DFT results

* CHCHCHC* dissociating to C2H2* + CHC* on Si/Ti-terminated C54 TiSi2(131) in the a < b < c axis convention: harmonic transition-state theory on RPBE//rev-vdW-DF2 200 °C forward rate constant, log10(k/s⁻¹) -7.2, 300 °C forward rate constant, log10(k/s⁻¹) -3.6, 400 °C forward rate constant, log10(k/s⁻¹) -1.1, log10 of the reverse reaction rate per site in s⁻¹ at unit coverages and 300 °C -0.5
* reaction Al(C2H5)2(EtCp)* → Al(C2H5)(EtCp)* + C2H5* on Al-terminated RuAl(100): harmonic transition-state theory on r²SCAN+rVV10//rev-vdW-DF2 (remark: the same calculation in rev-vdW-DF2 missed its lab check on barriers; an adsorbate's ring lies on the surface, and has nearly left its metal) 200 °C forward rate constant, log10(k/s⁻¹) 4.1, 300 °C forward rate constant, log10(k/s⁻¹) 5.8, 400 °C forward rate constant, log10(k/s⁻¹) 7.0
* MoOCl4(ads) → MoCl4(ads) + O(ads) on Mo(321) at a NH precoverage of 10.8 nm⁻², 1.11 nm² cell: harmonic transition-state theory on r²SCAN+rVV10//rev-vdW-DF2 (remark: the same calculation in rev-vdW-DF2 missed its lab check on clean surfaces' barriers; the layer rearranges into a higher form than its reference, and a lower one may exist; a pose with a barely broken bond is lower; an adsorbed state may be short-lived; only an estimate, as no saddle converged; may be too fast, as any rise to the separated fragments isn't counted) 200 °C forward rate constant, log10(k/s⁻¹) 5.5, 300 °C forward rate constant, log10(k/s⁻¹) 6.8, 400 °C forward rate constant, log10(k/s⁻¹) 7.6
* oxygen loss from adsorbed N2O (N2O* → N2* + O*) on the Ir(111) slab carrying 1.9 preadsorbed C5H4Me groups per nm², 1.61 nm² cell: harmonic transition-state theory on rev-vdW-DF2 (remark: this method missed its lab check on clean surfaces' barriers) 200 °C forward rate constant, log10(k/s⁻¹) 12.9, 300 °C forward rate constant, log10(k/s⁻¹) 12.9, 400 °C forward rate constant, log10(k/s⁻¹) 12.9, log10 of the reverse reaction rate per site in s⁻¹ at unit coverages and 300 °C -5.1, base-10 logarithm of the reaction probability per incident gas molecule at 300 °C, if not blocked by the layer 0.0
* MoO2Br2* dissociation into MoO2Br* and Br* on the Si-terminated (112) surface of tetragonal MoSi2 with 7.3 preadsorbed H atoms per nm², 1.24 nm² cell: harmonic transition-state theory on optB88-vdW//rev-vdW-DF2 (remark: the same calculation in rev-vdW-DF2 missed its lab check on clean surfaces' barriers; the surface itself rearranges; the layer rearranges into a higher form than its reference, and a lower one may exist; the saddle has no imaginary mode on a rigid slab; may be too fast, as any rise to the separated fragments isn't counted) 200 °C forward rate constant, log10(k/s⁻¹) 3.8, 300 °C forward rate constant, log10(k/s⁻¹) 5.3, 400 °C forward rate constant, log10(k/s⁻¹) 6.4
* surface reaction H2O(ads) + I(ads) → HI(ads) + OH(ads) on Si/Ti-terminated Ti5Si3(0001): harmonic transition-state theory on r²SCAN+rVV10//rev-vdW-DF2 (remark: the same calculation in rev-vdW-DF2 missed its lab check on barriers; run without spin, with rev-vdW-DF2's change with spin added; the program warned about an electronic state; only an estimate, as no saddle converged) log10 k_fwd (s⁻¹ per site, unit coverages) at 200 °C -2.4, log10 k_fwd (s⁻¹ per site, unit coverages) at 300 °C 0.2, log10 k_fwd (s⁻¹ per site, unit coverages) at 400 °C 2.1, log10 of the reverse reaction rate per site in s⁻¹ at unit coverages and 300 °C 6.3
* reaction of adsorbed Pt(acac)2 with adsorbed O to Pt(acac)* + CH3C(O)2CHC(CH3)O* on Pt(111), acac: acetylacetonate: harmonic transition-state theory on rev-vdW-DF2 (remark: this method missed its lab check on barriers; the saddle is only one stage's, and another may be higher; DFT didn't follow the whole path) log10 k_fwd (s⁻¹ per site, unit coverages) at 200 °C -4.9, log10 k_fwd (s⁻¹ per site, unit coverages) at 300 °C -2.0, log10 k_fwd (s⁻¹ per site, unit coverages) at 400 °C 0.0, log10 of the reverse reaction rate per site in s⁻¹ at unit coverages and 300 °C 2.8
* the reaction Si2H6* → 2 SiH3* on Ni/Si-terminated NiSi(111) precovered with 1.9 dmap per nm², 1.54 nm² cell, dmap: 1-dimethylamino-2-propoxide: harmonic transition-state theory on r²SCAN+rVV10//rev-vdW-DF2 (remark: the same calculation in rev-vdW-DF2 missed its lab check on clean surfaces' barriers; an adsorbed state may be short-lived; the layer has a lower arrangement that the search missed) 200 °C forward rate constant, log10(k/s⁻¹) 8.1, 300 °C forward rate constant, log10(k/s⁻¹) 8.8, 400 °C forward rate constant, log10(k/s⁻¹) 9.3
* surface reaction CH4(a) → CH3(a) + H(a) on the Si termination of NbSi2(10-12) in the presence of 15.6 preadsorbed Si atoms per nm², 1.53 nm² cell: harmonic transition-state theory on rev-vdW-DF2 (remark: this method missed its lab check on clean surfaces' barriers; an adsorbed state may be short-lived; the layer has a lower arrangement that the search missed; the layer is metastable; may be too fast, as any rise to the separated fragments isn't counted) 200 °C forward rate constant, log10(k/s⁻¹) -8.8, 300 °C forward rate constant, log10(k/s⁻¹) -5.5, 400 °C forward rate constant, log10(k/s⁻¹) -3.1
* decomposition of Al(CH3)2Cl* to Al(CH3)2* + Cl* over Al/Rh-terminated RhAl(110) in the presence of coadsorbed CH2CHCH2 (3.0 nm⁻²), 1.01 nm² cell: harmonic transition-state theory on r²SCAN+rVV10//rev-vdW-DF2 (remark: the same calculation in rev-vdW-DF2 missed its lab check on clean surfaces' barriers; may be too fast, as any rise to the separated fragments isn't counted) 200 °C forward rate constant, log10(k/s⁻¹) 6.1, 300 °C forward rate constant, log10(k/s⁻¹) 7.2, 400 °C forward rate constant, log10(k/s⁻¹) 8.1, base-10 logarithm of the reaction probability per incident gas molecule at 300 °C, if not blocked by the layer 0.0
* reaction Zr(CH3NCH2)(N(CH3)2)* → Zr(N(CH3)2)* + CH3NCH2* on Al-terminated D023-ZrAl3(110): harmonic transition-state theory on r²SCAN+rVV10//rev-vdW-DF2 (remark: the same calculation in rev-vdW-DF2 missed its lab check on barriers) 200 °C forward rate constant, log10(k/s⁻¹) -3.0, 300 °C forward rate constant, log10(k/s⁻¹) 0.0, 400 °C forward rate constant, log10(k/s⁻¹) 2.1, log10 of the reverse reaction rate per site in s⁻¹ at unit coverages and 300 °C 8.5
* splitting of Hf(NH2)Br3* into HfBr3* + NH2* on the mixed hafnium/nitrogen-terminated HfN(100) surface: harmonic transition-state theory on r²SCAN+rVV10//rev-vdW-DF2 (remark: the same calculation in rev-vdW-DF2 missed its lab check on barriers) 200 °C forward rate constant, log10(k/s⁻¹) -3.6, 300 °C forward rate constant, log10(k/s⁻¹) -0.7, 400 °C forward rate constant, log10(k/s⁻¹) 1.3, log10 of the reverse reaction rate per site in s⁻¹ at unit coverages and 300 °C 10.1